DFT results

[ωB97X-D3(BJ)] gaseous GeCl3(hfac)⁻, doublet, anion of: trichloro(hexafluoroacetylacetonato)germane: Hirshfeld charge of the germanium atom = 0.47 e, least positive Hirshfeld charge at a single Cl center = -0.28 e, highest net charge on an individual chlorine atom from Hirshfeld population analysis = -0.19 e, Hirshfeld partial charge on the hexafluoroacetylacetonate ligand = -0.79 e, integrated spin density on the Ge atom (Hirshfeld partitioning) = 0.02, integrated spin density on each Cl atom (Hirshfeld partitioning) = 0.00